compound  theory  E_bind [eV]  program/erase window [V]  log₁₀(retention time/s)  common logarithm of the time to erase in seconds
three-coordinated vacancy in the HfO2 layer of a HfO2 (5 nm)/SiO2 (3.34 nm) stack  VASP (PBEsol, Makov-Payne)  0.000  4.29  7.54  -0.566